DFT results

Within LDA, alpha-titanium (+6.75% shear strain between [0001] and [11-20]) (remark: doubtful: the average over energy may be far from the value at the Fermi level itself, and can even change the other way) is found to have a mean density of states in a window of roughly ±0.2 eV centred on EF of 1.246 states/eV per atom.
Fe3 Hf4 Rh1 (P4/mmm) was studied in r2SCAN, where its Debye temperature derived from elastic moduli equals 312.8 K.
Within r2SCAN, Mo1 Si4 W2 Zr1 (C2/m) is found to have a Si-site bond length averaged over the 6 nearest neighbours of 2.568 Å.
La2PdAs2 (P63/mmc) (at 1.5 GPa) was studied in PBEsol, where its average volume per atom equals 24.1 Å³ per atom.